First-principles data

With AM05, we obtain for RuCo3GeSi3 [R3] (biaxially strained by -2% in the (0001) plane) a DOS within ~0.2 eV of EF of 0.746 states/eV per atom. With LAK, we obtain for Ni4Al [I4/m] a DOS within ~0.2 eV of EF of 1.385 states/eV per atom. With r2SCAN, we obtain for ScIrCoGe [F-43m] a DOS within ~0.2 eV of EF of 0.295 states/eV per atom, a Fermi velocity averaged over the Fermi surface of 5.241 10⁵ m/s, a spin polarization near EF of 79.46 % and a highest spin magnetic moment among all atomic sites of 1.309 Bohr magnetons. Calculations on MoCu [Pmma] with LDA yield a DOS within ~0.2 eV of EF of 0.745 states/eV per atom and a Fermi velocity averaged over the Fermi surface of 3.791 10⁵ m/s.